Simulation summary

Compound & Symmetry & System & Functional & Remark & Result \\
\hline
second intermediate in the aqueous cleavage of the Si-Si bond of SiH(GeH3)(SiH3)-SiH3 (a cluster model of SiGe) by F⁻ & - & 3 further explicit waters, etchant at 1 mol/L, associative path; at this point: with the bond broken and a new group on the center & ωB97M-V/SMD//B3LYP-D4 & - & partial charge on the central Si from IAO population analysis 0.76 e; IAO charge q(Si) of the leaving atom -0.29 e; Wiberg bond order of the new Si–F bond 0.52 \\
vacuum-separated HfO$_{2}$ (010) slab containing 6 cation planes and constructed from the non-centrosymmetric orthorhombic structure (space group Pca2_1) & - & polar axis c, with 1 H2O taken up on each face per 26 Å² cell & r2SCAN+rVV10 & not checked against measurements & (d_1,2 − d$_{bulk}$)/d$_{bulk}$ for cation planes numbered from the surface (mean over both sides of the slab) -1.5 %; (d_2,3 − d$_{bulk}$)/d$_{bulk}$ for cation planes numbered from the surface (mean over both sides of the slab) 0.1 %; (d_3,4 − d$_{bulk}$)/d$_{bulk}$ for cation planes numbered from the surface (mean over both sides of the slab) -0.5 % \\
3C-SiC & F$\bar{4}$3m & Ag substitutional on Si, neutral, 3 unpaired electrons & r2SCAN + T-matrix and Boltzmann transport & this method missed its lab check; leaves out scattering by the defect's spin or reorientation; may not be converged in the phonon mesh & κ$_{L}$ at 300 K with 1 × 10¹⁷ defects/cm³ 500 W/m-K; κ$_{lat}$(300 K) at a defect concentration of 1×10¹⁸ cm⁻³ 476 W/m-K; lattice thermal conductivity at 300 K for a defect concentration of 1 × 10¹⁹ cm⁻³ 390 W/m-K; lattice thermal conductivity at 300 K for a defect concentration of 1 × 10²⁰ cm⁻³ 204 W/m-K \\
NH$_{2}$/H-terminated AlN(10$\bar{1}$0) (one NH$_{2}$ on each surface Al, one H on each surface N) & - & band of the bend of NH bonded to Al and Si (the higher in wavenumber of 2 such; one mode per cell) at the reacting site after the step N-H* + SiMe3(NMe2) → N-SiMe3* + HNMe2, 0.9 nm² cell & DFT (PBEsol) & not checked against measurements; the product may have lower forms; rough, from few k-points & IR band intensity per simulation cell (sum over both field directions parallel to the surface) 2.7 km/mol \\
pair of neutral O and F atoms in vacuum & - & lowest electronic state found, spin-unrestricted & scalar-relativistic r2SCAN & the basis may hold a barely bound electron too tightly & spin-squared expectation value ⟨S²⟩ at 0.7 Å 0.80 \\
clean TiN(100) surface & - & reaction Mo(PhEt)2 → Mo(PhEt)* + PhEt* (Mo(PhEt)2 = bis(ethylbenzene)molybdenum) at a full inhibitor layer of acetylacetone (enol) (bound by Hacac → C5H7O2* + ½ H2; 3.4 per nm²), 1.78 nm² cell, gas at 10 Pa & transition-state theory on r2SCAN+rVV10 & not checked against measurements; a surface atom is drawn up, over an unknown barrier; from a constrained structure, not a true saddle; the final products' energy is unknown; with estimated vibrations & log10 of the site-normalized net reaction rate in s⁻¹ at 150 °C, with competing channels neglected -88.0; log10 of the site-normalized net reaction rate in s⁻¹ at 250 °C, with competing channels neglected -71.5; log10 of the site-normalized net reaction rate in s⁻¹ at 350 °C, with competing channels neglected -60.3 \\
β-Si3N4 & P63/m & B on Si's site next to C on N's site, charge +2, C1 symmetry, local vibrational mode: the 2nd highest of 3 & RPBE at r2SCAN's lattice & - & vibrational frequency in the harmonic approximation 1195 1/cm \\
GaAs (F-43m) with Ge on 3.7% of the As sites (8.1×10²⁰ cm⁻³) & - & periodic array of neutral dopants, at the undoped r2SCAN lattice, no spin-orbit coupling & TASK on r2SCAN geometries & not checked against measurements & number of valence-band holes per acceptor 1 \\
a free-standing (110) film of 8 cation layers cut from monoclinic (P21/c) ZrO2 & - & in-plane lattice relaxed, with areas as cut, bare & one-shot HSE06 on r2SCAN+rVV10 orbitals and geometries & this method missed its lab check; the k-mesh can miss a band edge & ionization energy from the bulk VBM averaged over both surfaces 6.89 eV \\
α-Al2O3 & R-3c & N on O's site next to interstitial H, charge -1, spin 1/2, about C1 symmetry & PBEsol on HSE06 geometries & this charge is never the stable one & spin population summed over all Al atoms 0.03 electrons; spin population summed over all H atoms 0.61 electrons; spin population summed over all N atoms 0.00 electrons; spin population summed over all O atoms 0.36 electrons \\
β-Ga2O3 & C2/m & vacancy of Ga next to interstitial H, charge -2, at a 4-fold site of Ga, 4-fold site of Ga and a 4-fold site of Ga, C1 symmetry, local vibrational mode: the highest of 2, mainly a stretch of O-H & PBEsol at r2SCAN's lattice & - & vibrational frequency in the harmonic approximation 3410 1/cm \\
LiTaO3 & R3c & LiNbO3-type structure, in biaxial tension in (10-10), equal strains in the plane, free along its normal & RPBE & past the first instability in r2SCAN & true stress averaged over the two in-plane directions at ε$_{biax}$ = 6% 7.87 GPa; true stress averaged over the two in-plane directions at ε$_{biax}$ = 7% 7.78 GPa; true stress averaged over the two in-plane directions at ε$_{biax}$ = 8% 7.20 GPa \\
missing O atom with H added, near the boundary of amorphous HfO$_{2}$ on amorphous In$_{3}$GaZn$_{2}$O$_{8}$ & - & 2.9 Å into the amorphous In3GaZn2O8 from interface 1 & r2SCAN meta-GGA & one site in one model; includes a wider rearrangement of the stack; a lower structure may be missing; the passivant doesn't stay bonded at the defect; its depth differs with its charge; not checked against measurements & passivation reaction energy referenced to H$_{2}$ molecules, with the Fermi level at mid-gap of amorphous In$_{3}$GaZn$_{2}$O$_{8}$ (negative = exothermic) -1.19 eV \\
an extra Li atom in hydrogenated amorphous silicon carbonitride (SiCN:H) with 39% H & - & charge +1, mean over cells & r2SCAN meta-GGA & not checked against measurements; the glass is a bond-switching model & energy barrier to migrate 10 Å from the most stable site 1.07 eV \\
adsorbed Ir(C$_{2}$H$_{4}$) on Ir(211) & - & - & r2SCAN+rVV10//rev-vdW-DF2 & the same calculation in rev-vdW-DF2 missed its lab check & formation energy relative to Ir(s), CH$_{4}$(g) and H$_{2}$(g) 0.80 eV \\
a-TiO$_{2}$ & - & one H2O molecule & r2SCAN on r2SCAN+rVV10 geometries & not checked against measurements; a learned potential made the glass; for the intact gas, which may also react with the glass; in some cells the gas reacts beyond the saddle, or a lower path may be missing, or the gas only turns or shifts at the saddle & activation energy for permeation, from the gas phase to the top of the easiest path through the glass (median of 5 cells) 1.69 eV; overall diffusion barrier along the optimal minimum-energy path (MEP) through the glass, referenced to the lowest-energy site (5-cell median) 2.13 eV \\
amorphous InGaZnO4 & - & Zn atom (bonded to 4 O; 3.74 Å from the defect) at an O vacancy holding two H (charge +2; as one H on metal and a hydroxyl; the missing O was bonded to 2 Ga and 1 Zn; nearest metals Ga at 2.0 Å, Zn at 2.1 Å, Ga at 2.5 Å, Ga at 3.1 Å and In at 3.4 Å) & LAK on r2SCAN geometries & such values missed their lab check; a learned potential made the glass & ⁶⁷Zn quadrupole coupling constant (C_Q) -24.2 MHz \\
bare Ru(0001) & - & tricarbonyl(trimethylenemethane)ruthenium adsorbed on a full inhibitor layer of N,N-dimethylaniline (bound by PhNMe2 → C8H10N* + ½ H2; 1.9 per nm²), 1.57 nm² cell & rev-vdW-DF2//r2SCAN+rVV10 & not checked against measurements & ΔE$_{ads}$ for the molecularly adsorbed state (negative = stable) -0.47 eV \\
amorphous In-Ga-Zn oxide (In:Ga:Zn = 3:2:1) & - & 102 O atoms, defect-free, quenched sample 1 & r2SCAN with semicore states & such values missed their lab check; a learned potential made the glass & mean absolute ¹⁷O NQCC (C_Q) over all O nuclei 3.69 MHz; ¹⁷O QCC C_Q (mean magnitude over the 51 oxygen atoms coordinated to 3 metal centers) 4.68 MHz; ¹⁷O QCC C_Q (mean magnitude over the 50 oxygen atoms coordinated to 4 metal centers) 2.65 MHz \\
Be and Sn co-doped wurtzite GaN (16.7% and 16.7% of cation sites, respectively) & - & stress-free, one quasi-random Ga32Be8Sn8N48 cell & r2SCAN+rVV10 & - & unit-cell volume per cation site 22.51 Å^3; c/a axial ratio 1.624; average internal structural parameter u 0.3774 \\
the gas-phase dissociation SiF2Br → SiF2 + Br & - & - & ωB97M-V//ωB97X-D3(BJ) & not checked against measurements & bond dissociation energy (BDE) at 0 K 1.69 eV \\
CO on P's site in free-standing monolayer phosphorene & - & - & rev-vdW-DF2 & such values missed their lab check & (0/-) CTL above the VBM 0.58 eV; (0/-) CTL below the CBM 0.20 eV; Fermi-level position of the 0/-1 charge-state transition, with the vacuum level as zero -4.58 eV \\
α-quartz SiO$_{2}$ & - & pair made of an interstitial F atom and an interstitial F atom, charge -1, spin 1/2, about C1 symmetry, nucleus: O with 2 Si at 1.61 to 1.62 Å, 2.61 Å from the atom with the most spin & r2SCAN on HSE06 geometries & this charge is never the stable one; HSE06, which gave the structure, may spread the hole too far; in a test radical the isotropic part was over 25% off the all-electron value & ¹⁷O isotropic hyperfine coupling constant -11.6 MHz; b(¹⁷O) in A∥ = a + 2b -5.29 MHz \\
the gas-phase reaction Ca(OtBu)2 → Ca(OtBu) + OtBu & - & - & PBE0-D3(BJ) & not checked against measurements & reaction enthalpy for bond cleavage at 298 K 381.8 kJ/mol; ΔS of reaction at T = 298 K and p = 1 bar 154 J/(mol K) \\
adsorbed cyclo-CH(O)CHCHCHCHCHCHCH on the (111) surface of copper & - & - & RPBE//rev-vdW-DF2 & the same calculation in rev-vdW-DF2 missed its lab check & formation energy (gas-phase references: H$_{2}$O, CH$_{4}$, H$_{2}$) 13.34 eV \\
reaction in water in which HO$_{2}$⁻ oxidizes the Si–Ge bond of Si(OSiH$_{3}$)(GeH$_{3}$)$_{2}$-GeH$_{3}$ (a molecular model of SiGe underneath its native oxide) & - & 3 further explicit waters, etchant at 1 mol/L, multistep oxidation & PBE0-D3(BJ)/SMD//B3LYP-D4 & this method missed its lab check; rough, as its top isn't a saddle; ωB97M-V's barriers for Ge and SiGe are far above those from measured etch rates & Δ‡G at 25 °C (greatest increase from the reactants or any preceding local minimum) 28.7 kJ/mol; log10 of the per-bond transition state theory rate in s⁻¹ at 25 °C in 1 M etchant 7.8 \\
aqueous cleavage of the Si-O bond of Si(OH)2(O⁻)-OSiH3 (a cluster model of SiO2 in an alkali) by HF2⁻ & - & 3 further explicit waters, etchant at 1 mol/L, associative path & PBE0-D3(BJ)/SMD//B3LYP-D4 & this method missed its lab check; continuum solvation is poor at so high a charge & Δ‡G at 25 °C (greatest increase from the reactants or any preceding local minimum) 63.9 kJ/mol; log10 of the per-bond transition state theory rate in s⁻¹ at 25 °C in 1 M etchant 1.6 \\
Dy$_{2}$O$_{3}$ (dysprosium oxide) & Ia$\bar{3}$ & Ta substitutional on Dy, on the 24d site with 6 O neighbours at a mean 2.28 Å & DD-RSH-CAM & - & shortest Ta–O bond length, q = -1 1.94 angstrom; tantalum displacement from the lattice site in the -1 charge state 0.59 angstrom \\
reaction Ta(N(CH3)2)2(NH3)* → Ta(HN(CH3)2)(N(CH3)2)(NH2)* on N-terminated ε-TaN(10-11) & - & - & harmonic transition-state theory on r2SCAN+rVV10//rev-vdW-DF2 & the same calculation in rev-vdW-DF2 missed its lab check on barriers & log10 k$_{fwd}$ (s⁻¹) at 200 °C 0.9; log10 k$_{fwd}$ (s⁻¹) at 300 °C 3.1; log10 k$_{fwd}$ (s⁻¹) at 400 °C 4.7; log10 of the reverse rate constant in s⁻¹ at 300 °C 3.2 \\
bare C54-TiSi2(001) & - & tetrakis(dimethylamido)hafnium adsorbed on a full inhibitor layer of aniline (bound by aniline → C6H6N* + H*; 4.5 per nm²), less one molecule per cell,, 1.57 nm² cell, gas at 10 Pa & transition-state theory on optB88-vdW//r2SCAN+rVV10 & not checked against measurements; other bonds change too; the slab has a lower form; with estimated vibrations & log10 of the equilibrium site occupancy (fraction of sites) by the intact molecule at 250 °C, neglecting reactions -4.6 \\
gas-phase reaction Hf(NHiPr)(NMe2)3 → Hf(NH2)(NMe2)3 + propene & - & - & r2SCAN-D4//PBE0-D3(BJ) & not checked against measurements & enthalpy of reaction at 298 K 70.5 kJ/mol \\
Si(111) whose top-layer Si atoms each carry one H & - & etch step (*Si)SiF3 + F2(g) → *SiF + SiF4(g) (F2 breaking the last Si-Si back bond; once the site has reacted with 2 HF), 1.15 nm² cell & r2SCAN+rVV10 & not checked against measurements & overall reaction energy, separated reactants to separated products -8.12 eV \\